Calculations on AlB2-type NbB2 (P6/mmm) with HSE yield a density of states within about 0.4 eV of the Fermi level of 0.286 states/eV per atom. Calculations on Co_{Pt} (site 1 of 2) in Al16 Pt7 Ti6 (Fm-3m) (1 out of 7) with r²SCAN yield a density of states within about 0.4 eV of the Fermi level of 0.320 states/eV per atom. With HSE, we obtain for N_{C} (next to 3 Hf and 3 Ti) in C4 Hf1 Ti2 W1 (R-3m) (1 out of 16) (remark: doubtful: the cells may differ in a second way, such as a distortion that only some of them made, so their differences needn't come from the stated change) a density of states within about 0.4 eV of the Fermi level of 0.160 states/eV per atom. With BEEF-vdW, we obtain for Pd2 Sc1 Ti1 (P4/mmm) a density of states within about 0.4 eV of the Fermi level of 1.190 states/eV per atom.